Calculated properties

When the initial uptake of HfCl4 after the inhibitor (dimethylamino)trimethylsilane (100 Pa; a full layer wherever it stays) on 2×1 reconstruction of Si(100) saturated with one Cl per dimer atom, compared against amorphous SiO₂ carrying 4.1 OH per nm² (at 10 Pa precursor) is calculated with transition-state theory on r2SCAN+rVV10 (no better than guessing on published processes) (remark: this method missed its lab check on sticking probabilities; first steps on ideal surfaces, not a film's selectivity; one patch of a glass that a learned potential made; the limits are for a further step that takes 1 s or no time; the slab has a lower form; this approach missed its lab check on selectivity; uptake on Cl-terminated Si is rough; uptake on SiO2 may be too high), the lower limit of log10 of the uptake rate on Cl-terminated Si over that on SiO2 (150 °C) is -26.2, the lower limit of log10 of the uptake rate on Cl-terminated Si over that on SiO2 (250 °C) is -23.3, the upper limit of log10 of the uptake rate on Cl-terminated Si over that on SiO2 (150 °C) is -16.2 and the upper limit of log10 of the uptake rate on Cl-terminated Si over that on SiO2 (250 °C) is -13.1.